Computed values

Formula, Space group, Case, measured, Theory, Remark, Result
Hf2Co3Al, R-3m, -, -, PET-OMat-S (machine-learned potential), -, lowest ω_opt(Γ) (< 0 if imaginary) 90.30 cm-1
Na2AgNbO4, I-42m, -, -, DFT-LDA, -, CBM effective mass 0.65 mₑ
Cd2GeP4Sn, I-4, -, -, r²SCAN, without LO-TO splitting, maximum zone-center phonon frequency (no LO-TO splitting) 366 cm-1
B2BaBi2O7, R32, -, -, B1WC, -, computed band gap 3.5 eV
B2AsP, P-4m2, -, -, HSE, -, computed band gap 1.8 eV
BaHf2O6Pb, Imm2, -, -, SG4, -, computed minimum direct band gap 3.811 eV
AgF6O2, P-1, at 1 GPa, -, HSE12s, -, maximum site-projected spin moment 0.327 Bohr magnetons
AsRhSe, P2_13, -, -, vdW-DF, -, computed band gap 0.9 eV
Al3AsCd3Sb2Se3, Cm, -, -, GGA-PBEsol, -, average volume per atom 27 Å³/atom
Cu2In2Pt2TiZr, P-4m2, -, -, HSE, -, formation energy from the elements -0.7 eV atom⁻¹
IrRuScZr, F-43m, -, -, PET-OMat-S (machine-learned potential), -, lowest ω_opt(Γ) (< 0 if imaginary) 152.8 cm-1
wurtzite aluminum arsenide, P6_3mc, at 2 GPa, "AlAs (cubic, F-43m) at ambient pressure: smallest direct gap = 2.95 eV", HSE, -, computed minimum direct band gap 2.634 eV
C40 chromium disilicide, -, -, band gap = 0.3 eV (300 K), MS-PBEl, -, computed band gap 0.7 eV
Al5P2AsSb2, I-4m2, -, -, HSE, -, computed minimum direct band gap 1.412 eV
Cd3Se4Sn, I-42m, -, -, PET-OMAD-S (machine-learned potential), -, average volume per atom 30 Å³/atom
Cu2LaPt2, P4/mmm, -, -, HISS, -, density of states within about 0.2 eV of the Fermi energy 0.276 states/eV per atom
BaCaCu, P4/nmm, on the lattice of BaCaZn, -, GGA-PBEsol, -, ρ × λ parallel to the c axis 21.12 10⁻¹⁶ Ω m²
RbCdP, P4/nmm, -, -, PET-OMat-S+D3(BJ) (machine-learned potential), without LO-TO splitting, maximum zone-center phonon frequency (no LO-TO splitting) 251 cm-1
Co2NiSn3, C2/m, -, -, BEEF-vdW, -, average volume per atom 17 Å³/atom
Ge4MoV, C2/m, -, -, r²SCAN, -, density 8.197 g cm⁻³; mean nearest-neighbour distance 2.654 Å; lattice constant a 8.827 Å; b 3.292 Å; lattice constant c 6.570 Å; conventional unit-cell parameter β 111.8 degrees
LaScZn2, Fm-3m, -, -, GGA-PBEsol, -, computed band gap 0.0 eV
AgAl2S3I, Cm, -, -, HSE, -, computed band gap 2.9 eV
Na5H4F, R-3m, -, -, GGA-PBEsol, -, average volume per atom 13 Å³/atom
GaIn2, C2/m, on the lattice of In2Sn, -, optB86b-vdW, doubtful, density of states within about 0.2 eV of the Fermi energy 0.480 states/eV per atom